crystal & symmetry & system & theory & remark & result \\
\hline
ditantalum nitride (Ta2N) & P-31m & vacancy-assisted antimony migration, on Ta's site, paired with a vacancy of Ta, rich limits set by the pure elements or spontaneous vacancies, ignoring other compounds & optB86b-vdW on r2SCAN geometries & the same calculation in r2SCAN missed its lab check; diffusion in real samples may be far faster & E_a for diffusion, equilibrium c_v, Ta-rich 5.47 eV; E_a for diffusion, equilibrium c_v, N-rich 3.93 eV \\
Pd & Fm-3m & P trapped at a vacancy, P next to 8 Pd & r2SCAN+rVV10 on rescaled r2SCAN geometries & not checked against measurements; run without spin, though r2SCAN would give the crystal moments & interstitial P–vacancy binding energy without zero-point correction (positive = attractive) 1.15 eV; trapping energy of interstitial phosphorus at the vacancy (positive if trapping is favourable, including r2SCAN zero-point energy) 1.20 eV \\
clean Mo(110) + 1.2 H/nm² & - & recoil ejection of Mo from the surface, kick along the outward normal to the Mo atom, which has 10 Mo-Mo and 1 Mo-H bonds to the surface and lies 1.11 Å below the highest atom, 0.84 nm² cell at 0 K, one trajectory after a recoil of 7.981 eV & r2SCAN molecular dynamics & - & surface-normal KE of Mo (t = 137.19 fs) 1.02 eV; surface-normal KE of Mo (t = 174.59 fs) 0.69 eV; surface-normal KE of Mo (t = 220.79 fs) 0.52 eV \\
amorphous mixed oxide of indium, gallium and zinc in the atomic proportions 2:3:1 & - & O atom (bonded to 2 In and 1 Ga; 2.46 Å from the defect) at interstitial H (charge +1; as a hydroxyl; nearest metals Ga at 2.4 Å, Ga at 2.5 Å, Ga at 3.2 Å, Ga at 3.2 Å and In at 3.5 Å) & DFT (r2SCAN) & such values missed their lab check; a learned potential made the glass; includes a lasting rearrangement of the glass & ¹⁷O quadrupolar coupling constant C_Q 4.32 MHz; quadrupolar asymmetry parameter η_Q 0.40 \\
isolated Ru adatom on Pt(111) covered with 0.25 ML of I & - & - & RPBE & not checked against measurements; the adatom is only metastable, as it can enter the surface; the adatom is metastable, as it's lower once it enters or rearranges the surface; it may sink or react before it hops; functionals disagree on its spin; the added element's arrangement is assumed & adatom migration barrier for hopping in the most favorable direction 0.371 eV \\
monoclinic hafnium oxide & - & niobium–lanthanum defect pair (Nb(Hf)–La(Hf)), charge +1, spin 1/2, about C1 symmetry & PBEsol on HSE06 geometries & - & integrated spin density summed over all Hf sites -0.02 electrons; integrated spin density summed over all La sites 0.03 electrons; integrated spin density summed over all Nb sites 0.00 electrons; integrated spin density summed over all O sites 0.99 electrons \\
thermal ALD of CoAl with Co(1,4-diisopropyl-1,4-diazabutadiene)2, AlI3 and H2 dosed in that order onto the (110) face of CoAl terminated by both aluminum and cobalt & - & doses: 10 Pa for 2 s then 100 Pa for 10 s then 100 Pa for 10 s, with 5 s purges, iPr-dad: 1,4-diisopropyl-1,4-diazabutadiene & a mean-field microkinetic model on rev-vdW-DF2 (worse than guessing on published processes) & this model missed its lab check; the model has no sink for the precursor's carbon, so any that stays limits growth; by-products leave only because the model's crowding weakens their binding; self-limited growth & net Al growth per cycle at 400 °C 0.55 atoms/nm²; net Co growth per cycle at 400 °C 0.55 atoms/nm² \\
rutile GeO2 (P42/mnm) with Nb/(Nb+Ge) = 6.25% (2.2×10²¹ cm⁻³) & - & periodic array of neutral dopants, at the undoped r2SCAN lattice, no spin-orbit coupling & LAK on r2SCAN geometries & not checked against measurements & magnetic moment per dopant atom 1 Bohr magnetons; local magnetization on Nb 0.78 Bohr magnetons; mag. moment on the atoms bonded to Nb -0.05 Bohr magnetons \\